Calculated properties

Task: estimate the r²SCAN+rVV10 result for the band of the O-C stretch of CH3 bonded to O (mixed with the skeletal bend at Hf bonded to five O; the 3rd highest in wavenumber of 3 such; one mode per cell) at the reacting site after the step O-H* + Hf(OMe)4 → O-Hf(OMe)3* + MeOH on hydroxylated α-cristobalite SiO2(101) (single silanols, 4.9 OH/nm²) (1.6 nm² supercell) (remark: the product may have lower forms).
Answer: mean length of the stretching bonds 1.424 Å, Cartesian force constant between the bond's two atoms (along the bond) 20.5 eV/Å² and share of the named motion in the band 58 %